DFT results

melt-quenched amorphous InGaZnO4 (quench rate 3 K/ps), Ga atom (with a share of the trapped electrons; neighbours O at 1.85, 2.04 and 2.09 Å; nearest metal Zn at 2.61 Å; 1.56 Å from the defect) at an O vacancy holding one H (charge -1; as H on metal; the missing O was bonded to 2 Ga and 1 Zn; nearest metals Ga at 1.6 Å, Zn at 1.7 Å, Ga at 2.1 Å, Ga at 3.1 Å and Zn at 3.5 Å) by DFT (r2SCAN) (remark: a learned potential made the glass; it may ionize in a larger cell; metals trap two of the electrons, and in HSE06 such forms are almost never as stable as charge +1) → Δns in the atomic sphere relative to the same atom without the defect 0.14